First-principles data

We ran CHGNet 0.3.0 (machine-learned potential) on MoWO6 (space group P4mm) (+2.4% biaxial strain in the (110) plane, other dimensions held) (remark: doubtful: the cells may differ in a second way, such as a distortion that only some of them made, so their differences needn't come from the stated change) and found that its energy relative to the unstrained cell is 17.68 meV/atom.
When Ga5P4As (space group R3m) (+4.5% shear strain between [0001] and [1-100]) is calculated with GFN1-xTB (tight binding), the energy relative to the unstrained cell is 4.586 meV/atom and the shear stress is 1.411 GPa.
We ran CHGNet 0.3.0 (machine-learned potential) on TiGeSi (space group F222) (+1.5% uniaxial strain along [100]) and found that its energy relative to the unstrained cell is 0.822 meV/atom and its uniaxial stress, positive in tension is 1.314 GPa.
We ran EAM (force field) on orthorhombic CoFe (space group Imma, No. 74) (-0.8% (001) biaxial strain) and found that its energy relative to the unstrained cell is 1.679 meV/atom and its mean in-plane stress, positive in tension is -3.019 GPa.
When CuFe2Co2Ni7 (space group P-4m2) (+1.12% shear strain between [110] and [001]) is calculated with EAM (force field), the energy relative to the unstrained cell is 0.495 meV/atom and the shear stress is 1.270 GPa.
We ran MACE-MPA-0 (machine-learned potential) on monoclinic Ti3PtSi4 (space group Pm, No. 6) (+1.6% (001) biaxial strain) and found that its energy relative to the unstrained cell is 3.575 meV/atom and its mean in-plane stress, positive in tension is 2.522 GPa.
When trigonal TiSn3S7Se (space group P3m1, No. 156) (-2.4% uniaxial deformation along [1-100], cell otherwise fixed) is calculated with PET-OMat-S+D3(BJ) (machine-learned potential), the energy relative to the unstrained cell is 5.304 meV/atom and the uniaxial stress, positive in tension is -3.268 GPa.
When orthorhombic LaCoAl4 (space group Pmma, No. 51) (-2.4% uniaxial strain parallel to [001]) is calculated with SCAN (remark: doubtful: it includes the strain energy of another functional's geometry), the energy relative to the unstrained cell is 8.020 meV/atom.
When In2AlGaO6 (space group Cm) (-1.6% biaxial strain in the (001) plane) is calculated with PET-OMAD-S (machine-learned potential), the energy relative to the unstrained cell is 2.866 meV/atom and the mean in-plane stress, positive in tension is -2.566 GPa.
We ran PET-OMat-S (machine-learned potential) on hexagonal WMoC2 (space group P6_3/mmc, No. 194) (-1.5% (0001) biaxial strain) and found that its energy relative to the unstrained cell is 11.05 meV/atom and its mean in-plane stress, positive in tension is -11.56 GPa.
We ran DFT-LDA on zinc-blende AlP (space group F-43m, No. 216) (-1.5% uniaxial strain parallel to [110]) and found that its energy relative to the unstrained cell is 1.885 meV/atom and its uniaxial stress, positive in tension is -2.025 GPa.
When CoPt2Ni (space group Cmmm) (+2% biaxial strain in the (010) plane, other dimensions held) is calculated with PET-OMat-S (machine-learned potential), the energy relative to the unstrained cell is 14.23 meV/atom and the mean in-plane stress, positive in tension is 8.226 GPa.
When β-tridymite SiO2 (-2% uniaxial strain parallel to [1-100]) is calculated with MACE-MPA-0 (machine-learned potential), the energy relative to the unstrained cell is 3.239 meV/atom and the uniaxial stress, positive in tension is -2.959 GPa.
When tetragonal Sr2TiSnO6 (space group I4/m, No. 87) (+1.2% (001) biaxial strain) is calculated with DFT (PBE), the energy relative to the unstrained cell is 2.845 meV/atom and the mean in-plane stress, positive in tension is 3.124 GPa.
When monoclinic WTi3O8 (space group C2/m, No. 12) (+2% (001) biaxial strain, out-of-plane dimension fixed) is calculated with DFT-LDA (remark: doubtful), the energy relative to the unstrained cell is 14.47 meV/atom and the mean in-plane stress, positive in tension is 10.67 GPa.
We ran PET-OMAD-S+D3(BJ) (machine-learned potential) on monoclinic In2Al2As2SbP (space group Pm, No. 6) (+1% (100) biaxial strain) and found that its energy relative to the unstrained cell is 1.232 meV/atom and its mean in-plane stress, positive in tension is 0.769 GPa.
When GeSi6C7 (space group I-4m2) (-2% biaxial strain in the (100) plane) is calculated with DFT (PBE), the energy relative to the unstrained cell is 14.93 meV/atom and the mean in-plane stress, positive in tension is -11.25 GPa.
When tetragonal HgZnSiSe2S2 (space group P-4, No. 81) (+1.5% (110) biaxial strain) is calculated with MACE-MPA-0 (machine-learned potential), the energy relative to the unstrained cell is 2.348 meV/atom and the mean in-plane stress, positive in tension is 0.993 GPa.
We ran DFT (PBEsol) on tetragonal ZrO2 (space group P4_2/nmc, No. 137) (+3% uniaxial strain parallel to [110]) and found that its energy relative to the unstrained cell is 12.47 meV/atom and its uniaxial stress, positive in tension is 12.28 GPa.
When rhombohedral In3AlO6 (space group R3, No. 146) (-0.8% (0001) biaxial strain) is calculated with DFT (PBE), the energy relative to the unstrained cell is 1.866 meV/atom and the mean in-plane stress, positive in tension is -2.889 GPa.
We ran PET-OMat-S (machine-learned potential) on tetragonal MnIrGa2 (space group P4/mmm, No. 123) (+1% uniaxial deformation along [100], cell otherwise fixed) and found that its energy relative to the unstrained cell is 1.042 meV/atom and its uniaxial stress, positive in tension is 2.329 GPa.
We ran DFT (PBE) on tetragonal Cd2SeS (space group P-4m2, No. 115) (+1.5% (001) biaxial strain, out-of-plane dimension fixed) and found that its energy relative to the unstrained cell is 3.542 meV/atom and its mean in-plane stress, positive in tension is 1.482 GPa.
When GeSb2S4 (space group R3m) (-1.5% biaxial strain in the (0001) plane) is calculated with DFT-LDA, the energy relative to the unstrained cell is 3.357 meV/atom and the mean in-plane stress, positive in tension is -1.710 GPa.
We ran DFT (PBEsol) on Ce3ZrO8 (space group C2/m) (+1.5% biaxial strain in the (100) plane, other dimensions held) and found that its energy relative to the unstrained cell is 7.534 meV/atom and its mean in-plane stress, positive in tension is 6.176 GPa.
When tetragonal CoAgCuAl (space group I-4m2, No. 119) (-2% (001) biaxial strain) is calculated with EAM (force field), the energy relative to the unstrained cell is 4.448 meV/atom and the mean in-plane stress, positive in tension is -2.537 GPa.
When clinopyroxene MgGeO3 (space group C2/c) (+4.5% uniaxial strain along [001], other dimensions held) is calculated with SevenNet-l3i5+D3(BJ) (machine-learned potential), the energy relative to the unstrained cell is 15.35 meV/atom and the uniaxial stress, positive in tension is 9.656 GPa.
When rhombohedral SiC4 (space group R3m, No. 160) (+2% (0001) biaxial strain, out-of-plane dimension fixed) is calculated with MEAM (force field), the energy relative to the unstrained cell is 11.41 meV/atom and the mean in-plane stress, positive in tension is 12.25 GPa.
We ran MACE-MPA-0 (machine-learned potential) on In6AlAs7 (space group Cm) (-1.6% uniaxial strain along [100]) and found that its energy relative to the unstrained cell is 0.814 meV/atom and its uniaxial stress, positive in tension is -0.550 GPa.
When L10 NiFe (+1% uniaxial strain parallel to [100]) is calculated with EAM (force field), the energy relative to the unstrained cell is 0.695 meV/atom and the uniaxial stress, positive in tension is 2.086 GPa.
When Cd2SeTe (space group P3m1) (-0.8% biaxial strain in the (0001) plane) is calculated with PET-OMat-S (machine-learned potential), the energy relative to the unstrained cell is 0.895 meV/atom and the mean in-plane stress, positive in tension is -0.553 GPa.
We ran DFT (PBEsol) on tetragonal RuCoAl2 (space group I4/mmm, No. 139) (+2% uniaxial deformation along [100], cell otherwise fixed) and found that its energy relative to the unstrained cell is 5.335 meV/atom and its uniaxial stress, positive in tension is 7.019 GPa.
When alpha-SnO (+2.4% (001) biaxial strain, out-of-plane dimension fixed) is calculated with rev-vdW-DF2, the energy relative to the unstrained cell is 9.902 meV/atom and the mean in-plane stress, positive in tension is 3.782 GPa.